Computed values

| Compound | Symmetry | System | Theory | Remark | Result |
|---|---|---|---|---|---|
| Mo/N-terminated β-Mo2N(001) with adsorbed Mo(NH)Cl | - | - | RPBE//rev-vdW-DF2 | the same calculation in rev-vdW-DF2 missed its lab check | formation energy ΔEf with respect to solid molybdenum and gaseous HCl, NH3 and H2 -0.84 eV |
| the reaction AlH2Cl* → AlHCl* + H* on Al/Ir-terminated IrAl(110) | - | - | optB88-vdW//rev-vdW-DF2 | this method puts whole depositions too far uphill; a bond is so stretched that an adsorbate may be little more than its pieces | ΔE_rxn (species adsorbed separately) -0.26 eV |
| chlorine substituting for oxygen in amorphous InGaZnO4 with a low density of 4.75 g/cm³ | - | O site with d(O–Ga) = 1.82 Å and d(O–In) = 2.06, 2.11 Å in the defect-free cell | HSE06 (relaxed in HSE06) | a learned potential made the glass; not checked against measurements; one site in one model; the ion has left its site, so it's more like an interstitial near a neutral vacancy; a lower form of another sort isn't counted | (+/−) defect level below the bottom of the conduction band 0.11 eV |
| amorphous Al2O3 on an amorphous In3GaZn2O8 substrate | - | O atom (bonded to 1 H at 1.02 Å and 2 Al at 1.75 to 1.81 Å; bonded to the added H; 3.6 Å into the amorphous Al2O3 from the interface) at interstitial H (charge +1; 4.1 Å into the amorphous Al2O3 from the interface) in a stack | DFT-HSE06 | one small model of the interface; includes a wider rearrangement of the stack | ground-state intrinsic atomic orbital (IAO) charge on the oxygen atom -0.81 e |
| SiMeCl3 adsorbed on amorphous Al2O3 with 7.2 OH per nm² | - | not dissociated, surface concentration 0.90E14 cm-2 | HSE06-D3//r²SCAN+rVV10 | not checked against measurements; one small patch, and a learned potential made the glass; the surface is metastable, as it has a lower form; at best metastable, as a reacted form is lower in r2SCAN+rVV10; a bond of the surface opens | adsorption energy (negative if bound) -0.96 eV |
| clean NiSi(010) slab (Miller indices referred to the Pnma cell with b shortest) | - | Cl atom (bonded to Sn) of intact adsorbed SnCl4, surface coverage 0.89 nm⁻² | r²SCAN ΔSCF on r²SCAN+rVV10 geometries | not checked against measurements; the thin slab distorts; the surface is metastable, as it has a lower form; partly dissociated, with a bond stretched by over 18%; at best metastable, as a reacted form is lower; a charge-transfer final state, so the main line may lie higher | Cl 2p3/2 XPS chemical shift referenced to Cl bonded to Sn in the free SnCl4 molecule after addition of the adsorbate-free surface's work function -3.14 eV; Cl 2p3/2 BE shift due to final-state effects, referenced to Cl bound to Sn in SnCl4 vapor (WF of the adsorbate-free surface added to the BE) -2.24 eV |
| the gas-phase reaction InH2F → InH2 + F | - | - | a collision-limit estimate on PBE0-D3(BJ) | not checked against measurements | upper bound on log10(k∞/s⁻¹) at 200 °C -36.6; upper bound on log10(k∞/s⁻¹) at 300 °C -27.4; upper bound on log10(k∞/s⁻¹) at 400 °C -20.8 |
| methyl-functionalized amorphous SiO2 (model of SiOCH) with 2.8 Si-CH3/nm² and 1.4 OH/nm² | - | reaction O-H* + Mo(NtBu)2(NMe2)2 → O-Mo(NtBu)2(NMe2)* + HNMe2 (Mo(NtBu)2(NMe2)2 = bis(tert-butylimido)bis(dimethylamido)molybdenum), 1.45 nm² supercell, gas pressure 10 Pa | transition-state theory on r²SCAN+rVV10 | not checked against measurements; one patch of a glass that a learned potential made; the slab may have a lower form | −kB d ln k_des/d(1/T) of the gaseous product at 250 °C 0.73 eV; log10 of the attempt frequency for desorption of the volatile product in s⁻¹ at 250 °C 18.2; base-10 logarithm of the product desorption rate constant in s⁻¹ at 250 °C 11.2 |
| AlMe2Cl on Cl-terminated Ge(100)-(2×1) with one Cl per dimer atom | - | not dissociated, surface concentration 0.78E14 cm-2 | ωB97M-V//r²SCAN+rVV10 | not checked against measurements; counts from the monomer, though the vapour can be largely dimers; at best metastable, as a reacted form is lower in r2SCAN+rVV10 | adsorption energy (negative if bound) -0.71 eV |
| bare Ru(0001) surface | - | reaction SiH3(NiPr2) → SiH2(NiPr2)* + H* (SiH3(NiPr2) = (diisopropylamino)silane) at a full inhibitor layer of (dimethylamino)trimethylsilane (bound by SiMe3(NMe2) → SiC5H14N* + ½ H2; 1.9 per nm²), less one molecule per cell,, 1.57 nm² supercell, gas pressure 10 Pa | transition-state theory on r²SCAN+rVV10 | not checked against measurements; an upper limit; with estimated vibrations | log10(net TOF / s⁻¹) at 150 °C, without competing reactions 4.3; log10(net TOF / s⁻¹) at 250 °C, without competing reactions 4.3; log10(net TOF / s⁻¹) at 350 °C, without competing reactions 4.3 |
| monoclinic HfO2 | P21/c | Si–C complex (Si_Hf–C_O), charge +3, spin 1/2, on the O site with 3 Hf at a mean 2.08 Å, about C1 symmetry, nucleus: O with 1 C at 1.38 Å and 2 Hf at 2.12 to 2.19 Å, 1.38 Å from the atom with the most spin | DFT-HSE06 | - | ¹⁷O Fermi contact term -15.0 MHz; anisotropic ¹⁷O hyperfine coupling constant b (A∥ = a + 2b) -13.8 MHz; ¹⁷O NQCC -7.65 MHz; EFG asymmetry parameter η 0.76; net spin within the atom's Voronoi cell 0.082 electrons; atomic s spin population ρs (PAW sphere) 0.002 electrons |
| CH3Cl(ads) → CH3(ads) + Cl(ads) on CoSi2(110) with mixed Co/Si termination | - | - | RPBE//rev-vdW-DF2 | - | activation barrier relative to the adsorbed reactant 1.22 eV; TS energy vs. gas-phase reactant 1.19 eV |
| c-BP | - | O substituting for P (O_P), +1 charge state, 1 × 10²⁰ defects per cm³, at 300 K within the relaxation time approximation, excluding scattering by free carriers | r²SCAN + T-matrix and Boltzmann transport | this method missed its lab check on dopants that give free carriers | phonon frequency at 50% cumulative lattice thermal conductivity 3.6 THz; phonon MFP at 50% thermal conductivity accumulation 670 nm |
| Zr-doped polar orthorhombic HfO2 (Pca2₁) with Zr on 25% of cation sites | - | at zero stress, single quasirandom Hf24Zr8O64 supercell without domain walls, tensor axes: 1 long axis, 3 along P (P = 0 in fluorite) | DFT (LDA) | not checked against measurements | piezoelectric modulus e33 -1.54 C/m2; piezoelectric modulus e31 -1.25 C/m2; piezoelectric modulus e32 -1.44 C/m2; piezoelectric modulus e15 -0.17 C/m2; piezoelectric modulus e24 0.73 C/m2 |
| CoH(PF3)3 adsorbed on the Si-precovered (15.4 nm⁻²), Co/Si-terminated (100) surface of CoSi | - | simulation cell of 1.56 nm² in the surface plane | optB88-vdW//rev-vdW-DF2 | the same calculation in rev-vdW-DF2 missed its lab check on clean surfaces; the layer is metastable | formation energy ΔEf with respect to solid cobalt and gaseous HF, PH3 and H2 -7.70 eV; ΔE_ads relative to the clean surface (positive = weaker adsorption) 0.50 eV |
| gaseous CdBr | - | name: cadmium monobromide | r²SCAN-D4//ωB97X-D3(BJ) | not checked against measurements | ionisation energy (vertical) 8.62 eV; IE_ad 8.57 eV; EA_v 2.03 eV; adiabatic electron affinity EA_ad 2.29 eV; anion vertical electron detachment energy (VEDE) 2.60 eV |
| SiH2I2 adsorbed on Ru/Si-terminated CsCl-type RuSi(110) | - | - | r²SCAN+rVV10//rev-vdW-DF2 | the same calculation in rev-vdW-DF2 missed its lab check | adsorption energy E_ads (negative = bound) -2.08 eV; ΔE_form with HI, SiH4 and H2 gases as the energy reference -3.49 eV |
| amorphous In-Ga-Zn-O (In:Ga:Zn = 2:1:1) | - | Zn atom (bonded to 5 O; 2.59 Å from the defect) at interstitial H (charge -1; as a hydroxyl; nearest metals Ga at 2.4 Å, Zn at 2.6 Å, Ga at 2.6 Å, Ga at 2.6 Å and In at 2.9 Å) | DFT-r2SCAN | such values missed their lab check; a learned potential made the glass; the structure isn't a minimum in HSE06; metals trap two of the electrons, and in HSE06 such forms are almost never as stable as charge +1; includes a lasting rearrangement of the glass | ⁶⁷Zn quadrupolar coupling constant C_Q -25.5 MHz; EFG asymmetry parameter η 0.63 |
| amorphous In-Ga-Zn-O (In:Ga:Zn = 1:3:6) | - | In atom (with a share of the trapped electrons; neighbours O at 2.05, 2.15, 2.21 and 2.24 Å; nearest metal Ga at 2.60 Å; 4.67 Å from the defect) at an O vacancy holding one H (charge -1; as H on metal; the missing O was bonded to 2 In, 1 Ga and 1 Zn; nearest metals In at 2.0 Å, Zn at 2.0 Å, Ga at 2.5 Å, In at 2.6 Å and Zn at 3.1 Å) | r²SCAN ΔSCF | not checked against measurements; a learned potential made the glass; the structure isn't a minimum in HSE06; metals trap two of the electrons, and in HSE06 such forms are almost never as stable as charge +1; includes a lasting rearrangement of the glass; without the cell's charged background, about 0.2 eV higher per unit of positive charge | core-electron binding energy shift ΔCEBE of In 3d from the In mean in the defect-free film -0.38 eV |
| gaseous Nb(OEt)3 | - | name: triethoxoniobium | B2GP-PLYP-D3(BJ)//ωB97X-D3(BJ) | not checked against measurements | ionisation energy (vertical) 5.52 eV; IE_ad 5.43 eV |
| single gas-phase pair of neutral Nb atoms | - | minimum-energy electronic state among those found | scalar-relativistic r²SCAN | - | HOMO energy at 1.3 Å -3.80 eV; HOMO energy at 1.4 Å -3.21 eV; HOMO energy at 1.5 Å -2.84 eV; HOMO energy at 1.6 Å -2.61 eV; HOMO energy at 1.8 Å -3.57 eV; HOMO energy at 2 Å -4.07 eV |
| 10-cation-layer free-standing (100) slab of α-PbO2-structured SnO2 (Pbcn) | - | hkl relative to a 4.7 Å × 5.7 Å × 5.2 Å cell, unpassivated | r²SCAN+rVV10 | not checked against measurements | cation Bader charge averaged over cation layer 1 on both sides (layer 1 = outermost) 2.44 e; cation Bader charge averaged over cation layer 2 on both sides (layer 1 = outermost) 2.59 e; cation Bader charge averaged over cation layer 3 on both sides (layer 1 = outermost) 2.59 e; cation Bader charge averaged over cation layer 4 on both sides (layer 1 = outermost) 2.59 e; cation Bader charge averaged over cation layer 5 on both sides (layer 1 = outermost) 2.59 e |
| amorphous In-Ga-Zn-O (In:Ga:Zn = 2:1:2) | - | O atom (bonded to 2 In and 1 Ga; 3.44 Å from the defect) at an O vacancy holding one H (charge -1; as H on metal; the missing O was bonded to 3 In; nearest metals In at 2.1 Å, In at 2.1 Å, In at 2.2 Å, Ga at 3.3 Å and In at 3.3 Å) | DFT-r2SCAN | not checked against measurements; a learned potential made the glass; metals trap two of the electrons, and in HSE06 such forms are almost never as stable as charge +1; without the cell's charged background, about 0.2 eV higher per unit of positive charge; with the core hole its sign may differ | initial-state ΔBE(O 1s) vs. the O mean in the defect-free film -0.11 eV; O 1s binding energy shift without final-state effects, relative to the same atom in the absence of the defect -0.01 eV |
| rock-salt MgO | - | Ag substituting for Mg (Ag_Mg), q = -1 | r²SCAN + T-matrix | not checked against measurements; the defect's scattering is probably a little low; a weak resonance can come from the cell's size | resonance frequency for phonon scattering 3.2 THz |